First-principles data

With r²SCANh, we obtain for cubic zinc selenide a calculated smallest direct band-gap energy Eg,dir of 2.47 eV, a ρ of 5.27 g/cc and a ΔE vs. competing phases of -553 meV per atom. As measured, it has a band gap of 2.69 eV (bulk, UV-Vis absorption) and a density of 5.3 g/cm³ (zincblende, 300 K). With DFT-r2SCAN, we obtain for GdNi2Si (space group No. 63) a modulus of rigidity of 45.6 GPa and a Young's modulus E of 122 GPa. With DFT-PBE, we obtain for Li5B6C6 (space group No. 162) a bulk modulus B0 of 139 GPa. With r²SCAN+U, we obtain for Cu3CrF12 (space group No. 167) a formation energy per atom of -2.0 eV per atom. Calculations on HfFe6Al6 (space group No. 12) with DFT-r2SCAN yield an average volume per atom of 14 Å³ per atom. With r²SCAN+U, we obtain for CeIr4Os3O12 (space group No. 2) a formation energy per atom of -1.0 eV per atom. With DFT-PBE, we obtain for K4Au3 (space group I-43d) an average volume per atom of 37 Å³ per atom. Calculations on Sc3AlO6 (space group R-3) with DFT-PBE yield a magnetic moment of 0.0 Bohr magnetons per atom.